First-principles data

Calculations on AlSb (space group F-43m) (+2.25% uniaxial strain along [111]) with PET-OMat-S (machine-learned potential) yield an energy relative to the unstrained structure of 4.082 meV per atom and a uniaxial normal stress (compression negative) of 1.918 GPa.
With PET-OMat-S (machine-learned potential), we obtain for wurtzite GaN ((11-20) in-plane biaxial strain of -1.6%) an energy relative to the unstrained structure of 7.185 meV per atom and an average in-plane normal stress (+ tensile, − compressive) of -6.065 GPa.
Calculations on Al2BP3 (space group P3m1, #156) ((0001) in-plane biaxial strain of -1.6%) with DFT (PBEsol) yield an energy relative to the unstrained structure of 5.637 meV per atom and an average in-plane normal stress (+ tensile, − compressive) of -3.299 GPa.
Calculations on Zr2N2S (space group P-3m1) (+3% biaxial strain in the (0001) plane, other dimensions held) with DFT (PBEsol) yield an energy relative to the unstrained structure of 31.42 meV per atom and an average in-plane normal stress (+ tensile, − compressive) of 11.01 GPa.
With GFN1-xTB (tight binding), we obtain for cubic BN ((001) in-plane biaxial strain of -3%) an energy relative to the unstrained structure of 29.64 meV per atom and an average in-plane normal stress (+ tensile, − compressive) of -28.08 GPa.
With WC, we obtain for cubic BaF2 (space group Fm-3m, #225) ((111) in-plane biaxial strain of -1%) an energy relative to the unstrained structure of 1.256 meV per atom and an average in-plane normal stress (+ tensile, − compressive) of -1.025 GPa.
With DFT (PBEsol), we obtain for Al2AsSb (space group P-4m2, #115) (-1.2% strain applied along the [001] axis) an energy relative to the unstrained structure of 0.717 meV per atom and a uniaxial normal stress (compression negative) of -0.709 GPa.
Calculations on MgZnO2 (space group P-6m2, #187) (-3% (0001) biaxial strain, out-of-plane dimension fixed) with CHGNet 0.3.0 (machine-learned potential) yield an energy relative to the unstrained structure of 21.28 meV per atom and an average in-plane normal stress (+ tensile, − compressive) of -10.90 GPa.
With PET-OMAD-S (machine-learned potential), we obtain for Zn2SSe (space group P-4m2, #115) ((001) in-plane biaxial strain of +1.5%) an energy relative to the unstrained structure of 2.429 meV per atom and an average in-plane normal stress (+ tensile, − compressive) of 1.243 GPa.
Calculations on wurtzite AlN (space group P63mc, #186) ((0001) in-plane biaxial strain of +1.2%) with WC yield an energy relative to the unstrained structure of 4.131 meV per atom and an average in-plane normal stress (+ tensile, − compressive) of 5.131 GPa.
Calculations on Li2CN2 (space group I4/mmm, #139) ((001) in-plane biaxial strain of +3%) with PET-MAD-S 1.6 (machine-learned potential) yield an energy relative to the unstrained structure of 4.203 meV per atom and an average in-plane normal stress (+ tensile, − compressive) of 1.876 GPa.
Calculations on ZnSiN2 (space group R-3m, #166) (+3% strain applied along the [1-100] axis) with SevenNet-l3i5 (machine-learned potential) yield an energy relative to the unstrained structure of 7.448 meV per atom and a uniaxial normal stress (compression negative) of 9.976 GPa.
With DFT (PBEsol), we obtain for tetragonal ZrO2 (+3% (001) biaxial strain, out-of-plane dimension fixed) an energy relative to the unstrained structure of 33.72 meV per atom and an average in-plane normal stress (+ tensile, − compressive) of 15.71 GPa.
Calculations on HfSiC2 (space group R3m, #160) (uniaxial ε_[0001] = +2%, ε⊥ = 0) with optB88-vdW yield an energy relative to the unstrained structure of 5.893 meV per atom and a uniaxial normal stress (compression negative) of 7.096 GPa.
Calculations on α-Sn ((001) in-plane biaxial strain of +1.5%) with PET-OMAD-S (machine-learned potential) yield an energy relative to the unstrained structure of 2.617 meV per atom and an average in-plane normal stress (+ tensile, − compressive) of 0.775 GPa.
With PET-MAD-S 1.6 (machine-learned potential), we obtain for α-CaF2 ((001) in-plane biaxial strain of -3%) an energy relative to the unstrained structure of 13.97 meV per atom and an average in-plane normal stress (+ tensile, − compressive) of -5.843 GPa.
Calculations on B3N2As (space group I-4m2, #119) ((001) in-plane biaxial strain of +1.6%) with PET-MAD-S 1.6 (machine-learned potential) yield an energy relative to the unstrained structure of 5.027 meV per atom and an average in-plane normal stress (+ tensile, − compressive) of 6.191 GPa.
With DFT (PBE), we obtain for SrGaSnH (space group P3m1) (+1.6% biaxial strain in the (0001) plane) an energy relative to the unstrained structure of 3.936 meV per atom and an average in-plane normal stress (+ tensile, − compressive) of 1.747 GPa.
With DFT-LDA, we obtain for zinc-blende InP (space group F-43m) (-1% uniaxial strain along [111]) an energy relative to the unstrained structure of 0.864 meV per atom and a uniaxial normal stress (compression negative) of -1.102 GPa.
With DFT (PBEsol), we obtain for zinc-blende AlAs (space group F-43m, #216) (-2.25% (001) biaxial strain, out-of-plane dimension fixed) an energy relative to the unstrained structure of 12.36 meV per atom and an average in-plane normal stress (+ tensile, − compressive) of -4.016 GPa.
Calculations on ZnGeN2 (space group R-3m) (-2.4% biaxial strain in the (0001) plane) with PET-MAD-S 1.6+D3(BJ) (machine-learned potential) yield an energy relative to the unstrained structure of 20.64 meV per atom and an average in-plane normal stress (+ tensile, − compressive) of -15.45 GPa.
Calculations on MgZn2O3 (space group P3m1, #156) (uniaxial ε_[0001] = +1.5%, ε⊥ = 0) with rigid-ion Morse (force field) yield an energy relative to the unstrained structure of 1.861 meV per atom and a uniaxial normal stress (compression negative) of 3.381 GPa.
With DFT (r2SCAN), we obtain for SnSiO4 (space group I-4, #82) (-1.2% strain applied along the [001] axis) an energy relative to the unstrained structure of 0.244 meV per atom and a uniaxial normal stress (compression negative) of -0.276 GPa.
Calculations on rorisite (CaFCl) (space group P4/nmm) (+3% biaxial strain in the (001) plane) with PET-OMat-S (machine-learned potential) yield an energy relative to the unstrained structure of 6.320 meV per atom and an average in-plane normal stress (+ tensile, − compressive) of 1.966 GPa.
Calculations on antiperovskite Ca3NSb (+1.2% strain applied along the [001] axis) with MACE-MPA-0 (machine-learned potential) yield an energy relative to the unstrained structure of 0.980 meV per atom and a uniaxial normal stress (compression negative) of 1.123 GPa.
Calculations on rutile GeO2 (+4.5% (100) biaxial strain, out-of-plane dimension fixed) with rigid-ion Morse (force field) yield an energy relative to the unstrained structure of 73.28 meV per atom and an average in-plane normal stress (+ tensile, − compressive) of 25.06 GPa.
Calculations on InAlN2 (space group R-3m, #166) ((0001) in-plane biaxial strain of -1%) with PET-OMat-S (machine-learned potential) yield an energy relative to the unstrained structure of 3.275 meV per atom and an average in-plane normal stress (+ tensile, − compressive) of -5.119 GPa.
With DFT (PBEsol), we obtain for 4H-Ag (space group P63/mmc) (-3% biaxial strain in the (0001) plane) (remark: doubtful) an energy relative to the unstrained structure of 25.10 meV per atom.
With PET-MAD-S 1.6 (machine-learned potential), we obtain for InAl2N3 (space group P3m1) (-3% biaxial strain in the (0001) plane) an energy relative to the unstrained structure of 28.03 meV per atom and an average in-plane normal stress (+ tensile, − compressive) of -12.98 GPa.
Calculations on 2H-SnS2 ((0001) in-plane biaxial strain of -1.5%) with PET-OMAD-S+D3(BJ) (machine-learned potential) yield an energy relative to the unstrained structure of 4.236 meV per atom and an average in-plane normal stress (+ tensile, − compressive) of -2.219 GPa.
Calculations on hexagonal Li3P ((11-20) in-plane biaxial strain of +1%) with PET-MAD-S 1.6+D3(BJ) (machine-learned potential) yield an energy relative to the unstrained structure of 0.986 meV per atom and an average in-plane normal stress (+ tensile, − compressive) of 1.097 GPa.
Calculations on SrGaGeH (space group P3m1, #156) ((0001) in-plane biaxial strain of +2%) with vdW-DF-C09 yield an energy relative to the unstrained structure of 6.825 meV per atom and an average in-plane normal stress (+ tensile, − compressive) of 2.802 GPa.